Calculated properties

At the optB88-vdW//rev-vdW-DF2 level, Ru(CH₃C(CH)C(CH₂)CH₃)(CO)₃* → Ru(CO)₃* + CH₃C(CH)C(CH₂)CH₃* on Ru(0001) (remark: this method puts whole depositions too far uphill) shows an energy of reaction with all species adsorbed separately of -0.53 eV.